DFT results

Formula  Space group  Method  Result
KTlCu2Br3Cl  P1  r²SCAN  mean distance from Br to its nearest neighbour 2.261 Å
TlInBr2Cl  P1  GGA-PBEsol  mean distance from Br to its nearest neighbour 2.695 Å
BaHBr2  P2/m  r²SCAN  mean distance from Br to its nearest neighbour 3.107 Å
WTlOIBr3  Cm  r2SCAN+rVV10  mean distance from Br to its nearest neighbour 2.520 Å; mean distance from I to its nearest neighbour 2.710 Å